Simulation summary

Crystal; Case; Functional; Distance between Au and S [Å]
gaseous AuS; name: gold monosulfide; ωB97X-D3(BJ); 2.203